Simulation summary

a layer of atomic F on the stepped Mo(321) surface (5.4 F atoms/nm²) was studied in BEEF-vdW on rescaled rev-vdW-DF2 geometries (remark: the same calculation in rev-vdW-DF2 missed its lab check on pure metals), where its mean adsorption energy per F atom (F taken from gaseous HF minus ½ H2, negative if exothermic) equals -1.86 eV.
The band of the antisymmetric deformation of CH3 bonded to N (mixed with the antisymmetric deformation of CH3 bonded to C; scissor of CH2 bonded to C and N; 8 modes per cell) at the reacting site after the step Hf(NEtMe)4 → Hf(NEtMe)3* + NEtMe* on bare α-quartz SiO2(0001), closed by siloxane bridges (1.4 nm² cell) was studied in r2SCAN+rVV10 (remark: not checked against measurements; the product may have lower forms), where its infrared band strength per cell for out-of-plane polarisation equals 12 km/mol.
A Ga atom (bonded to 4 O at 1.81 to 1.87 Å) in reduced-density amorphous InGaZnO4 (ρ = 5.24 g cm⁻³) (defect-free, quenched sample 4) was studied in r2SCAN (remark: such values missed their lab check; a learned potential made the glass), where its ⁷¹Ga quadrupole coupling constant (C_Q) equals -12.1 MHz and its η_Q equals 0.36.
Within r2SCAN + harmonic transition-state theory, the O_3≡Si• center near the Si(001)/nitrided SiO2 interface (5.8 Å into the amorphous SiO2 from interface 1, total charge 0, reaction: Si• + H2 → Si-H + H) (remark: one path at one site in one model; only H's modes are counted; no tunnelling; the same calculation in HSE06 missed its lab check) is found to have a KIE (k_H/k_D) of the forward reaction at 125 °C of 5.4, a KIE (k_H/k_D) of the forward reaction at 400 °C of 3.1, a deuterium kinetic isotope effect (k_H/k_D) for the backward reaction at 125 °C of 2.0 and a deuterium kinetic isotope effect (k_H/k_D) for the backward reaction at 400 °C of 1.7.
Within r2SCAN+rVV10//rev-vdW-DF2, RuCl2(CO)* on Ru(0001) (remark: the same calculation in rev-vdW-DF2 missed its lab check; some starts fell apart, so it may be short-lived) is found to have a formation energy relative to Ru(s), CH4(g), H2O(g), HCl(g) and H2(g) of -0.71 eV.
The Rh_{i} defect in diamond cubic Si (charge 0, spin 1/2, about C2v symmetry, nucleus: Si with 4 Si at 2.35 to 2.36 Å, 4.44 Å from the atom with the most spin, mean of 4 alike) was studied in HSE06 (remark: sensitive to the k-mesh), where its spin density integrated over the atom's Voronoi cell equals 0.013 electrons, its net s-electron spin within the atom's projector augmented-wave sphere equals 0.002 electrons and its p contribution to the site's PAW-sphere spin magnetisation equals 0.005 electrons.
Within optB86b-vdW, a 4-layer WSe2 nanosheet with AbA–BcB–CbC–AcA interlayer registry (sites lettered from the bottom, anions in capitals) (remark: not checked against measurements) is found to have a unit-cell parameter frozen at the single-layer value of 3.297 Å, an interlayer adhesion energy per interface of 25.00 meV Å⁻², a change in electrostatic potential from the bottom vacuum to the top vacuum of 0.0 mV and an out-of-plane polarization P_2D (positive upward) of 0.000 pC/m.
m-HfO2 (P21/c) (stress-free) was studied in r2SCAN+rVV10 (remark: not checked against measurements), where its Hill-averaged bulk modulus equals 192 GPa and its Hill shear modulus, G_H equals 105 GPa.